Computed values

HSE06-D3(BJ)//r2SCAN+rVV10 predicts that the reaction N-H* + BCl3 → N-BCl2* + HCl (first ligand exchange) on α-cristobalite SiO2(101) slab with 4.9 surface NH2 sites per nm² (1.63 nm² surface cell) (remark: not checked against measurements; the surface is metastable, as it has a lower form) has an initial-state adsorption energy ΔE_ads (negative if energetically favourable) of -1.72 eV, a reaction energy with reactants and products at infinite separation of -0.65 eV, a ΔE from infinitely separated reactants to infinitely separated products for the best of the sites tested of -0.73 eV, an energy of reaction with all products still adsorbed, relative to the isolated reactants of -1.23 eV and a ΔE for desorption of the volatile product of 0.58 eV. rev-vdW-DF2//r2SCAN+rVV10 predicts that the etch step (*Ge)GeH2(OH) + HCl(g) → *GeH + GeH2Cl(OH)(g) (HCl breaking the last Ge-Ge back bond) on Ge(111), with one H on each top Ge atom (1.25 nm² cell) (remark: not checked against measurements) has a binding energy of the reactant to the surface (negative if bound) of -0.40 eV, a ΔE_rxn with reactants and products at infinite separation of -0.13 eV, a reaction energy ΔE_r (free reactants to adsorbed products, desorption excluded) of -0.37 eV and an energy required to desorb the volatile reaction product of 0.24 eV. RPBE//r2SCAN+rVV10 predicts that the reaction Si-H* + AlEt3 → Si-Et* + AlHEt2 (ligand's swap with surface hydrogen) on H-saturated Si(100)-2×1 (two H per dimer, one on each Si) (1.18 nm² surface cell) (remark: not checked against measurements) has an initial-state adsorption energy ΔE_ads (negative if energetically favourable) of 0.37 eV, a reaction energy with reactants and products at infinite separation of 0.07 eV, a ΔE from infinitely separated reactants to infinitely separated products for the best of the sites tested of 0.13 eV, an energy of reaction with all products still adsorbed, relative to the isolated reactants of 0.75 eV and a ΔE for desorption of the volatile product of -0.68 eV. r2SCAN+rVV10 predicts that the ligand transfer F* + TiCl4 → Cl* + TiFCl3, which hands Cl to a top Hf atom (originally bonded to 5 F and 3 O; already with 2 Cl in place of as many F; already 2.8 Å from its original site) on fluorinated m-HfO2(-111), F areal density 18.3 × 10¹⁴ cm⁻² (surface unit cell of 1.31 nm²) (remark: not checked against measurements; a ligand has nearly transferred in the adsorbed state; the starting surface has a lower form; the surface is metastable, as it has a lower form) has an initial-state adsorption energy E_ads (negative values indicate binding) of -1.13 eV. rev-vdW-DF2//r2SCAN+rVV10 gives the reaction N-H* + Al(OMe)3 → N-Al(OMe)2* + MeOH (first ligand exchange) on (0001) surface of β-Si3N4 covered with NH2 (6.0 nm⁻²) and NH (6.0 nm⁻²) (1.50 nm² surface cell) (remark: not checked against measurements) an initial-state adsorption energy ΔE_ads (negative if energetically favourable) of -1.92 eV, a reaction energy with reactants and products at infinite separation of -0.64 eV, a ΔE from infinitely separated reactants to infinitely separated products for the best of the sites tested of -1.14 eV, an energy of reaction with all products still adsorbed, relative to the isolated reactants of -1.10 eV and a ΔE for desorption of the volatile product of 0.46 eV. rev-vdW-DF2//r2SCAN+rVV10 predicts that the reaction O-H* + NbF5 → O-NbF4* + HF (first ligand exchange) on α-Al2O3(0001) hydroxylated to 15.3 bridging OH/nm² (1.37 nm² surface cell) (remark: not checked against measurements; includes a rearrangement of the surface; other bonds change too) has an initial-state adsorption energy ΔE_ads (negative if energetically favourable) of -1.72 eV. rev-vdW-DF2//r2SCAN+rVV10 predicts that the etch step CH3Cl(g) → CH3 (on 3 Co) + Cl (on 3 Co) (CH3Cl breaking its C-Cl bond) on adsorbate-free Co(0001) (surface unit cell of 0.84 nm²) (remark: not checked against measurements) has an initial-state adsorption energy E_ads (negative values indicate binding) of -0.46 eV and a reaction energy from the separated reactants to the product of -2.11 eV. ωB97M-V//r2SCAN+rVV10 predicts that the ligand transfer F* + AlCl(CH3)2 → Cl* + AlF(CH3)2, which hands Cl to a top Ga atom (originally bonded to 5 F; already with 2 Cl in place of as many F) on GaF3(01-12) at its fivefold site (2.01 nm² cell) (remark: not checked against measurements) has an initial-state adsorption energy E_ads (negative values indicate binding) of -2.31 eV. RPBE//r2SCAN+rVV10 predicts that the reaction B(C2H5)3(g) + H* → B(C2H5)2* + C2H6(g) (exchange with a surface group; the molecule's C atom bonds to the surface group's H atom, and the rest of the molecule stays on the surface) at a surface Al atom on AlN(0001) covered with H (H on three of every four top atoms, 1.00 nm² cell) (remark: not checked against measurements) has an initial-state adsorption energy ΔE_ads (negative if energetically favourable) of 0.41 eV, a reaction energy with reactants and products at infinite separation of 0.24 eV, an energy of reaction with all products still adsorbed, relative to the isolated reactants of 0.35 eV and a ΔE for desorption of the volatile product of -0.11 eV. HSE06-D3(BJ)//r2SCAN+rVV10 gives the etch step *GaF + HCl(g) → *GaF-Cl + H (on 1 N) (HCl splitting its H-Cl bond) on GaN(10-10) with each surface Ga terminated by one F and each surface N by one H (0.99 nm² supercell) (remark: not checked against measurements) a binding energy of the reactant to the surface (negative if bound) of -0.46 eV and a reaction energy from separated reactants to product of 0.42 eV. HSE06-D3(BJ)//r2SCAN+rVV10 predicts that the reaction GaCl3(g) → GaCl2* + Cl* (dissociative adsorption) at the two atoms of one dimer (bare As and bare As) on clean AlAs(001)-c(4×4)β (the dimer is the middle one of its block, 1.28 nm² cell) (remark: not checked against measurements) has an initial-state adsorption energy ΔE_ads (negative if energetically favourable) of -1.14 eV and a reaction energy relative to the separated reactants of -0.95 eV.